{"compound": "Zr2Pd3Cu", "space_group": "P4mm", "method": "r2SCAN meta-GGA", "formation enthalpy [eV atom⁻¹]": -0.7}
{"compound": "BaYBSe4", "space_group": "P21/m", "method": "r2SCAN+rVV10", "formation enthalpy [eV atom⁻¹]": -1.6}
{"compound": "CH₄NaO₇P₂Sm", "space_group": "#14", "method": "r2SCAN+rVV10", "formation enthalpy [eV atom⁻¹]": -2.0}
{"compound": "Nd10Au3As8O10", "space_group": "I4/m", "method": "r2SCAN meta-GGA", "formation enthalpy [eV atom⁻¹]": -2.4}
{"compound": "Ca2Cu9Zn3", "space_group": "C222", "method": "r2SCAN meta-GGA", "formation enthalpy [eV atom⁻¹]": -0.1}
{"compound": "BaCaAs", "space_group": "#139", "method": "r2SCAN+rVV10", "formation enthalpy [eV atom⁻¹]": -1.2}
{"compound": "KGa3I8", "space_group": "C2/m", "method": "r2SCAN+rVV10", "formation enthalpy [eV atom⁻¹]": -0.7}
{"compound": "La2AuAlTe5", "space_group": "Cmc21", "method": "r2SCAN+rVV10", "formation enthalpy [eV atom⁻¹]": -1.2}
{"compound": "Sr₂Pt₉Al₁₆", "space_group": "#71", "method": "r2SCAN meta-GGA", "formation enthalpy [eV atom⁻¹]": -1.0}
{"compound": "AgHg3Cl8", "space_group": "P-1", "method": "r2SCAN+rVV10", "formation enthalpy [eV atom⁻¹]": -0.8}
{"compound": "W₃Ir₅", "space_group": "#65", "method": "r2SCAN meta-GGA", "formation enthalpy [eV atom⁻¹]": -0.3}
{"compound": "RbCd₃(CO₃)₄", "space_group": "#155", "method": "r2SCAN meta-GGA", "formation enthalpy [eV atom⁻¹]": -1.5}
{"compound": "NiRuRhIr", "space_group": "#160", "method": "r2SCAN meta-GGA", "formation enthalpy [eV atom⁻¹]": 0.0}
{"compound": "HgScNpO₆", "space_group": "#149", "method": "r2SCAN meta-GGA", "formation enthalpy [eV atom⁻¹]": -2.4}
{"compound": "ScMgAg₄", "space_group": "#65", "method": "r2SCAN meta-GGA", "formation enthalpy [eV atom⁻¹]": -0.2}
{"compound": "TaNiPt6", "space_group": "Fmmm", "method": "r2SCAN meta-GGA", "formation enthalpy [eV atom⁻¹]": -0.4}
{"compound": "Ca₂IrZn₂", "space_group": "#12", "method": "r2SCAN meta-GGA", "formation enthalpy [eV atom⁻¹]": -0.4}
{"compound": "C₉H₁₃N₅O₆", "space_group": "#2", "method": "r2SCAN+rVV10", "formation enthalpy [eV atom⁻¹]": -0.3}
{"compound": "Sc₄RhPdCu₂", "space_group": "#166", "method": "r2SCAN meta-GGA", "formation enthalpy [eV atom⁻¹]": -0.6}
{"compound": "RaSrCo₂O₆", "space_group": "#38", "method": "r2SCAN+U", "formation enthalpy [eV atom⁻¹]": -1.9}
{"compound": "C₁₆H₁₄NPS₂", "space_group": "#7", "method": "r2SCAN+rVV10", "formation enthalpy [eV atom⁻¹]": 0.0}
{"compound": "V₄MoSb₄", "space_group": "#87", "method": "r2SCAN meta-GGA", "formation enthalpy [eV atom⁻¹]": -0.2}
{"compound": "CuHg₂TeO₆", "space_group": "#12", "method": "r2SCAN+U", "formation enthalpy [eV atom⁻¹]": -0.8}
{"compound": "Ba₃AlSb₂O₉", "space_group": "#164", "method": "r2SCAN meta-GGA", "formation enthalpy [eV atom⁻¹]": -2.5}
{"compound": "PdIr₂S₄", "space_group": "#62", "method": "r2SCAN meta-GGA", "formation enthalpy [eV atom⁻¹]": -0.4}
{"compound": "CuNbSe₂", "space_group": "#186", "method": "r2SCAN meta-GGA", "formation enthalpy [eV atom⁻¹]": -0.7}
{"compound": "Nd₃AlS₆", "space_group": "#36", "method": "r2SCAN+rVV10", "formation enthalpy [eV atom⁻¹]": -2.1}
{"compound": "ordered V₂Ga₀.₅Al₀.₅", "space_group": "#123", "method": "r2SCAN meta-GGA", "formation enthalpy [eV atom⁻¹]": -0.2}
{"compound": "K₄NaCuO₂Se", "space_group": "#123", "method": "r2SCAN+rVV10", "formation enthalpy [eV atom⁻¹]": -1.2}
{"compound": "Ca3Al3P", "space_group": "P21/m", "method": "r2SCAN meta-GGA", "formation enthalpy [eV atom⁻¹]": -0.6}
{"compound": "InVCl₂F", "space_group": "#123", "method": "r2SCAN+U", "formation enthalpy [eV atom⁻¹]": -1.7}
{"compound": "Ba(VO)₂(HSeO₃)₂(SeO₃)₂", "space_group": "#14", "method": "r2SCAN+U", "formation enthalpy [eV atom⁻¹]": -1.6}